Simulation summary

formula; case; method; remark; result
amorphous In-Ga-O with In:Ga = 1:5; "O atom (bonded to 2 In and 1 Ga; 3.35 Å from the defect) at an O vacancy holding one H (charge -1; as H on metal; the missing O was bonded to 1 In and 2 Ga; nearest metals Ga at 1.3 Å, Ga at 1.8 Å, In at 2.4 Å, Ga at 3.1 Å and Ga at 3.6 Å)"; DFT-r2SCAN; "such values missed their lab check; a learned potential made the glass; the structure isn't a minimum in HSE06; it may ionize in a larger cell; metals trap two of the electrons, and in HSE06 such forms are almost never as stable as charge +1"; "quadrupole coupling C_Q of ¹⁷O 4.25 MHz; field-gradient asymmetry η 0.47"
amorphous In-Ga-Zn oxide (In:Ga:Zn = 1:4:1); "O atom (bonded to 1 Ga and 2 Zn; 2.90 Å from the defect) at an O vacancy holding one H (charge +1; as H on metal; the missing O was bonded to 1 In and 2 Ga; nearest metals Ga at 1.8 Å, Ga at 1.9 Å, In at 2.4 Å, Ga at 3.2 Å and Ga at 3.5 Å)"; DFT-r2SCAN; "such values missed their lab check; a learned potential made the glass"; "quadrupole coupling C_Q of ¹⁷O 5.43 MHz; field-gradient asymmetry η 0.89"
amorphous Ga-Zn-O with Ga:Zn = 2:1; O atom (bonded to 2 Ga and 1 Zn at 1.85 to 1.98 Å) (the higher in coupling of 2 such), defect-free, melt-quenched sample 3; DFT-r2SCAN; "such values missed their lab check; a learned potential made the glass"; "quadrupole coupling C_Q of ¹⁷O 5.68 MHz; field-gradient asymmetry η 0.60"
amorphous InGaZnO_x (In/Ga/Zn molar ratio 2/3/1); "O atom (bonded to 1 In, 1 Ga and 1 Zn; 3.92 Å from the defect) at an O vacancy (charge 0; the missing O was bonded to 2 In and 1 Ga; nearest metals Ga at 1.5 Å, In at 2.4 Å, In at 2.5 Å, Zn at 2.9 Å and Ga at 2.9 Å)"; LAK on r²SCAN geometries; "such values missed their lab check; a learned potential made the glass"; quadrupole coupling C_Q of ¹⁷O 4.27 MHz
amorphous Ga-Zn-O with Ga:Zn = 5:1; "O atom (bonded to 3 Ga; 2.70 Å from the defect) at an O vacancy holding one H (charge +1; as H on metal; the missing O was bonded to 2 Ga and 1 Zn; nearest metals Ga at 2.0 Å, Ga at 2.0 Å, Zn at 2.6 Å, Ga at 3.1 Å and Ga at 3.3 Å)"; LAK on r²SCAN geometries; "such values missed their lab check; a learned potential made the glass"; quadrupole coupling C_Q of ¹⁷O 4.46 MHz
amorphous In-Ga-O with In:Ga = 1:1; "O atom (bonded to 2 In and 2 Ga; to 1 In and 2 Ga without the defect; 3.36 Å from the defect) at interstitial H (charge -1; as H on metal; nearest metals Ga at 1.6 Å, In at 2.0 Å, Ga at 2.7 Å, In at 2.7 Å and Ga at 3.3 Å)"; HSE06 on r²SCAN geometries; "such values missed their lab check; a learned potential made the glass; usually not the lowest form at this charge"; quadrupole coupling C_Q of ¹⁷O 4.62 MHz
amorphous InGaZnO_x (In/Ga/Zn molar ratio 1/3/6); O atom (bonded to 1 In and 3 Zn at 1.98 to 2.15 Å), defect-free, melt-quenched sample 8; HSE06 on r²SCAN geometries; "such values missed their lab check; a learned potential made the glass"; quadrupole coupling C_Q of ¹⁷O 1.98 MHz
amorphous InGaZnO₄ quenched at 3 K/ps; "O atom (bonded to 3 In and 1 Zn; 3.88 Å from the defect) at an O vacancy (charge +2; the missing O was bonded to 1 Ga and 2 Zn; nearest metals Zn at 2.2 Å, Ga at 2.7 Å, Zn at 2.8 Å, Zn at 3.0 Å and Ga at 3.5 Å)"; DFT-r2SCAN; "such values missed their lab check; a learned potential made the glass; includes a lasting rearrangement of the glass; the sign means little, as η is near 1"; "quadrupole coupling C_Q of ¹⁷O 1.65 MHz; field-gradient asymmetry η 0.98"